Simulation summary

Calculations on the (100) surface of BaAuSn3 (I4mm) (7.5 Å film) with GGA-PBEsol yield an electron work function of 3.82 eV.
With SOGGA, we obtain for the (100) face of tetragonal CaZn3Al (#107) (d_slab = 8.3 Å) an electron work function of 3.75 eV.
With r²SCAN, we obtain for a (010) film of CaY2Te3 (~9 Å thick) an electron work function of 2.70 eV.
With r²SCAN, we obtain for the (11-20) face of rhombohedral PdNiCu2 (#166) (d_slab = 6.5 Å) (remark: doubtful) an electron work function of 4.49 eV.
With HSEsol, we obtain for the (100) face of tetragonal SrMg2Zn2 (#139) (d_slab = 8.8 Å) an electron work function of 3.33 eV.
Calculations on the (101) face of tetragonal Ru4FeGa5 (#123) (d_slab = 11.7 Å) with LDA yield an electron work function of 4.20 eV.
Calculations on the (100) face of tetragonal ordered ScSe0.8S0.2 (#87) (d_slab = 8.5 Å) with HISS+SOC yield an electron work function of 2.67 eV.
With GGA-PBEsol, we obtain for the (001) face of monoclinic Ca3Ga4Si2 (#12) (d_slab = 16.5 Å) an electron work function of 3.79 eV.
With GGA-PBEsol, we obtain for the (10-10) surface of Ti6Pb2O (P-3m1) (5.1 Å film) an electron work function of 4.03 eV.
Calculations on the (100) face of orthorhombic Ti3AuAl2 (#65) (d_slab = 5.8 Å) with GGA-PBEsol yield an electron work function of 4.06 eV.
With LDA, we obtain for the (11-20) face of hexagonal BaAuGe (#187) (d_slab = 4.4 Å) an electron work function of 3.08 eV.
With GGA-PBEsol, we obtain for the (10-10) face of rhombohedral Sc4RhPt2Zn (#166) (d_slab = 5.3 Å) an electron work function of 3.46 eV.
With HISS, we obtain for the (010) face of orthorhombic YIrGe (#62) (d_slab = 8.5 Å) an electron work function of 3.69 eV.
Calculations on the (010) face of monoclinic MgIn2 (#8) (d_slab = 8.4 Å) with r²SCAN yield an electron work function of 3.59 eV.
Calculations on the (100) face of tetragonal MgGa2SiAs4 (#121) (d_slab = 14.4 Å) with r²SCAN yield an electron work function of 4.34 eV.
Calculations on the (110) surface of W5As4 (I4/m) (20.3 Å film) with optPBE-vdW yield an electron work function of 4.31 eV.